Q: What does r²SCAN+U give for Cu24 Dy4 Na3 O32 Pd1 (space group Imm2)?
A: The E<sub>form</sub> is -1.32 eV per atom.